Computed values

Al2BP2As in I-4m2
functional: PBEsol
c13: 68.53 GPa
c33: 184.3 GPa
c44: 59.59 GPa
Poisson's ratio from the Hill-averaged bulk and shear moduli: 0.270
Vickers hardness predicted by an empirical model: 8.013 GPa
polycrystalline longitudinal elastic wave velocity v_l: 7.368 km s⁻¹

Ca5Bi3O in Fmmm, As substituting for Bi (9-fold site), 1 in 12
functional: r2SCAN
substitutional energy: -0.7 eV

(001) RhLaGe surface in C2/m, 20.7 Å thin film
functional: r2SCAN
computed energy gap: 0.0 eV

MoBa3O6 in R-3, F atom occupying an O lattice site (FO) (site 1 of 2), 1 out of 24
functional: PBEsol
substitutional energy: -0.7 eV

NiPt2Fe9 in P4/mmm, neutral Ni-site vacancy (VNi), 48 atoms/cell
functional: TM
electronic density of states near the Fermi level (within about 0.4 eV): 0.994 states/eV per atom
spin polarization near E_F: -50.02 %
cell spin magnetic moment: 101.8 Bohr magnetons
maximum site-projected spin moment: 2.749 Bohr magnetons

Ga7P6As in Cm, S atom occupying a P lattice site (SP) (site 4 of 6), 1 out of 12
functional: r2SCAN
cell parameter a: 12.82 Å
lattice parameter b: 3.917 Å
lattice parameter c: 11.60 Å
mean dopant-site bond length (CN = 4): 2.447 Å
lattice volume change on a per-atom basis: 0.654 %

RhCs4O4 in I4/m
functional: r2SCAN
remark: not the ground state
maximum site-projected spin moment: 1.479 Bohr magnetons

(110) RhNbTaTi surface in F-43m, 6.7 Å thin film
functional: r2SCAN
nearest-neighbor distance averaged over all atoms: 2.684 Å
distance between the top and bottom atomic planes of the slab: 4.691 Å
minimum interatomic distance: 2.618 Å

(001) TaAgSrS4 surface in P21/m, 7.7 Å thin film
functional: WC
computed smallest direct gap: 2.126 eV

Au5Pd4, (100)-oriented film, roughly 8 Å in thickness, a {110} face of the cubic parent, outermost gold substituted with zinc
functional: PBEsol
workfunction: 4.7 eV

Si4CGe3 in Pmm2, neutral Si vacancy (next to 4 Ge), 32-atom cell, from the pure elements
functional: r²SCAN+rVV10
defect formation enthalpy ΔH_f: 2.2 eV

(101) Ga3NiRh2 surface in P4/mmm, 11.3 Å thin film
functional: r2SCAN
surface formation energy: 1.9 J/m²

CsK2AsO4 in I-42m, (100) surface, 6.4 Å film
functional: r²SCAN+D3(BJ)
surface formation energy: 0.4 J/m²

ZrSSe in P2/m, sheet, 4 layers
functional: optB86b-vdW
computed smallest direct gap: 0.585 eV

Hf5Zr3N8O4 in Imm2
functional: PBEsol
remark: doubtful: it relaxed to a cell whose proportions differ from the given one's by over 8%
electron effective mass m*: 0.31 m_0

BaSc2As2 in I4/mmm, (101) surface, 4.2 Å film
functional: SCAN+rVV10
electronic density of states near the Fermi level (within about 0.2 eV): 1.444 states/eV per atom

SnWS4 in C2/m, free-standing 2D crystal, 1L nanosheet
functional: r²SCAN+D3(BJ)
formation energy per atom: -0.3 eV atom⁻¹

SrNi2Zn3 in P6/mmm, Pt substituting for Ni, 1 in 12
functional: PBEsol
substitutional energy: -1.0 eV

(100) WZnSr2O6 surface in I4/m, 8.3 Å thin film
functional: PBEsol
EA: 3.2 eV

Ta3VW4 in P4/mmm
functional: LDA
electronic density of states near the Fermi level (within about 0.2 eV): 0.734 states/eV per atom

BaO8Cl2 in Fddd, N atom occupying an O lattice site (NO) (2-fold site), 1 out of 32
functional: r2SCAN
cell parameter a: 7.290 Å
lattice parameter b: 11.73 Å
lattice parameter c: 14.41 Å
average distance from the dopant site to its nearest neighbor: 1.495 Å
lattice volume change on a per-atom basis: 0.490 %

AlPd2Y2 in P4/mbm
functional: PBEsol
electronic density of states near the Fermi level (within about 0.4 eV): 0.659 states/eV per atom

TaAu5 in C2/m
functional: PET-MAD-S 1.6 (machine-learned potential)
remark: without LO-TO splitting
top zone-centre optical mode: 151 cm⁻¹

TaMgGe in P4/nmm
functional: PBEsol
bulk modulus K: 105 GPa